First-principles data

LDA gives a (101̄0) slab of InMgNi₂ (around 11 Å in thickness, indices relative to the ordered structure's axes, outermost In exchanged for Al) a density of states within about 0.2 eV of the Fermi level of 0.720 states/eV per atom. r2SCAN predicts that the (1 1 0) facet of tetragonal AgAuIn (I4mm) (10.1-Å-thick slab) has a work function of 4.46 eV. PBEsol predicts that monoclinic AlAs₆Ga₂In₃ (Pm) has a lattice constant a of 7.203 Å, a lattice constant b of 4.149 Å and a lattice constant c of 10.20 Å. PBEsol predicts that Bi_Ca in rhombohedral CaINSr (R3m) (1 of 7 replaced) has a net spin moment of the cell of 1 μB and a largest spin moment on one atom of 0.092 μB. PET-MAD-S 1.6 (machine-learned potential) predicts that Sn_Sb (site 2 of 3) in monoclinic As₂In₅Sb₃ (Cm) (1 of 9 replaced) has a substitution energy of 0.89 eV. HSE06 gives Ru_Ir (site 1 of 2) in orthorhombic Ir₂Si (Pnma) (1 of 16 replaced) a density of states within about 0.4 eV of the Fermi level of 0.295 states/eV per atom. PBEsol gives the (100) surface of ZrAsS (Immm) (7.2 Å film) a surface energy of 1.37 J/m². SCAN0 predicts that orthorhombic Hg₃Te₄Zn (Pmn2₁) has a theoretical band gap of 1.00 eV. r²SCAN+D4 gives Zn_Ga (next to 1 Ga, 1 S and 2 Te) in a sheet of Ga₂STe (1 of 16 replaced) (remark: doubtful) an electron affinity of 5.26 eV. BEEF-vdW gives a sheet of ScClI2 (C2/m) (1 layer) (remark: doubtful: it includes the strain energy of another functional's geometry) an energy of formation of -1.69 eV per atom. r2SCAN gives As substituting for Te (6-fold site) in Rb2SnTe5 (Fmmm) (1 in 20) a lattice constant c of 15.70 Å, a mean distance from the doped site to its 2 nearest neighbours of 2.633 Å and a change in volume per atom of -0.195 %. r2SCAN gives a neutral H interstitial in CsNaSe (P4/nmm) (24-atom cell, from the pure elements) a defect formation energy of 1.75 eV. optB86b-vdW predicts that the (11-20) surface of Sc2Te3 (R-3) (14.1 Å film) has an electron affinity of 5.00 eV. MACE-MPA-0 (machine-learned potential) gives the (1 0 1) facet of tetragonal CaCu₂La₂O₆ (I4/mmm) (7.4-Å-thick slab) a surface energy of 0.73 J/m². TASK gives the (11-20) surface of BaPdZnAl (R3m) (4.4 Å film) a density of states within about 0.2 eV of the Fermi level of 0.633 states/eV per atom. r2SCAN gives a (010) film of Au2Zn2Al (about 14 Å thick (on the ordered crystal's own axes), with Cu for the outermost Au) (remark: doubtful: the cells may differ in a second way, such as a distortion that only some of them made, so their differences needn't come from the stated change) a work function of 4.51 eV. SevenNet-0 (machine-learned potential) gives S_N in hexagonal BiNSr₃ (P6₃/mmc) (1 of 6 replaced) a substitution energy of -1.65 eV. SevenNet-0 (machine-learned potential) gives triclinic SScSe (P1̄) (remark: without LO-TO splitting) a top optical phonon of 247 cm⁻¹. WC predicts that neutral Ta_Nb in tetragonal Nb₂Ta₅Ti (I4/mmm) (32-atom supercell) has a density of states within about 0.4 eV of the Fermi level of 1.431 states/eV per atom. PBEsol predicts that Pb substituting for In in SrPtIn (P31m) (1 in 9) has a density of states within about 0.4 eV of the Fermi level of 0.493 states/eV per atom. PBEsol gives the (1 1 0) facet of monoclinic Mo₈TaW₂ (C2/m) (4.1-Å-thick slab) a density of states within about 0.2 eV of the Fermi level of 0.972 states/eV per atom. r2SCAN predicts that Ge_Al in cubic AlInZr₆ (Pm3̄) (1 of 4 replaced) has a density of states within about 0.4 eV of the Fermi level of 1.079 states/eV per atom. r2SCAN predicts that neutral Asᵢ in tetragonal AsMnOZn (P4mm) (32-atom supercell, referenced to the pure elements) (remark: doubtful) has a defect formation energy of 0.96 eV. PET-OMat-S (machine-learned potential) predicts that neutral v_Ga (site 1 of 2) in trigonal AlGa₂InP₄ (P3m1) (32-atom supercell, referenced to the pure elements) has a defect formation energy of 4.15 eV.